DFT results

clean molybdenum (110) surface, reaction [C4H9S]* + Mo(NtBu)2(NMe2)2 → NMe2* + [C4H9S]Mo(NtBu)2(NMe2) (Mo(NtBu)2(NMe2)2 = bis(tert-butylimido)bis(dimethylamido)molybdenum) at a full inhibitor layer of butanethiol (bound by BuSH → C4H9S* + ½ H2; 5.9 per nm²), in-plane cell area 1.54 nm², pressure of the gas 10 Pa | transition-state theory on r2SCAN+rVV10 (remark: not checked against measurements; a surface atom is drawn up, over an unknown barrier; an inhibitor lifts off the surface, over an unknown barrier; from a constrained structure, not a true saddle; with estimated vibrations) | lg(A/s⁻¹) for the forward reaction of the adsorbed reactant, T = 250 °C 9.5 | common logarithm of the forward reaction rate coefficient (per second, from the adsorbed state) at 250 °C -70.6
Si(100)-(2×1), with one H on each dimer atom, reaction Si-H* + Ru(PhEt)(Et-chd) → Si-Ru(PhEt)(Et-chd·H)* (Ru(PhEt)(Et-chd) = (1-ethyl-1,4-cyclohexadiene)(ethylbenzene)ruthenium), 1.18 nm² cell, gas at 10 Pa | transition-state theory on r2SCAN+rVV10 (remark: this method missed its lab check on sticking probabilities; a lower path may exist; crowded by its periodic images; with estimated vibrations) | lg(A/s⁻¹) for the forward reaction of the adsorbed reactant, T = 250 °C 10.5 | common logarithm of the forward reaction rate coefficient (per second, from the adsorbed state) at 250 °C -3.2
bare W(110), reaction [C2H3O2]* + Mo(NtBu)2(NMe2)2 → NMe2* + [C2H3O2]Mo(NtBu)2(NMe2)* (Mo(NtBu)2(NMe2)2 = bis(tert-butylimido)bis(dimethylamido)molybdenum) at a full inhibitor layer of acetic acid (bound by AcOH → C2H3O2* + ½ H2; 7.4 per nm²), 1.48 nm² cell, gas at 10 Pa | transition-state theory on r2SCAN+rVV10 (remark: not checked against measurements; from a constrained structure, not a true saddle; with estimated vibrations) | lg(A/s⁻¹) for the forward reaction of the adsorbed reactant, T = 250 °C 9.3 | common logarithm of the forward reaction rate coefficient (per second, from the adsorbed state) at 250 °C -59.5
clean ruthenium (0001) surface, reaction [C2H3O2]* + HfCp2Cl2 → Cl* + [C2H3O2]Hf(C5H5)2Cl* (HfCp2Cl2 = dichlorobis(cyclopentadienyl)hafnium) at a full inhibitor layer of acetic acid (bound by AcOH → C2H3O2* + ½ H2; 7.6 per nm²), less one molecule per cell,, in-plane cell area 1.57 nm², pressure of the gas 10 Pa | transition-state theory on r2SCAN+rVV10 (remark: not checked against measurements; from a constrained structure, not a true saddle; with estimated vibrations) | lg(A/s⁻¹) for the forward reaction of the adsorbed reactant, T = 250 °C 11.6 | common logarithm of the forward reaction rate coefficient (per second, from the adsorbed state) at 250 °C -5.5